According to LDA, neutral S on the Sn site (next to 2 S and 4 Te) in Sn3Ge3STe5 (space group P1, triclinic) (24-atom cell, from the pure elements) has a defect formation energy of 1.1 eV.